Calculated properties

| Compound | Symmetry | System | Functional | Remark | Result |
|---|---|---|---|---|---|
| alpha-Si3N4 | - | vanadium substitutional on silicon, 6c Wyckoff site, 4 N neighbors, mean distance 1.74 Å | r2SCAN with HSE06 band edges | this method missed its lab check on levels | zero phonon line (hole capture at charge -1) 3.07 eV; relaxation energy (hole capture at charge -1) 0.72 eV; mean phonon energy (hole capture at charge -1) 103 meV; lower bound on the Huang Rhys factor (hole capture at charge -1) 7.0; classical barrier to nonradiative capture (hole capture at charge -1) 1.90 eV; emission width at 300 K (hole capture at charge -1) 0.66 eV |
| monoclinic HfO2(-111) hydroxylated to 2.3 bridged and 2.3 terminal OH groups/nm² | - | O atom (bonded to C and Si, and to Hf of the surface; one of 2 alike) of intact adsorbed Si(nPr)(OMe)3, adsorbed at an areal density of 0.76/nm² | HSE06 ΔSCF on r2SCAN+rVV10 geometries | not checked against measurements | core-level O 1s binding-energy shift (relative to O bonded to C and Si in gaseous Si(nPr)(OMe)3) -0.82 eV |
| cleavage of the SiFBr–I bond in gas-phase SiFBrI | - | - | ωB97M-V//ωB97X-D3(BJ) | not checked against measurements | bond dissociation energy at 0 K 1.10 eV |
| Ba3Sn5 | Cmcm, no. 63 | geometry optimized at the r²SCAN level, axis convention b < a < c | PBEsol | - | product ρλ of resistivity and mean free path (constant mean free path, along a) 49.8 ×10⁻¹⁶ Ω m²; product ρλ of resistivity and mean free path (constant mean free path, along b) 36.3 ×10⁻¹⁶ Ω m²; product ρλ of resistivity and mean free path (constant mean free path, along c) 34.7 ×10⁻¹⁶ Ω m²; product ρλ of resistivity and mean free path (constant mean free path, from the conductivity's mean over directions) 39.3 ×10⁻¹⁶ Ω m² |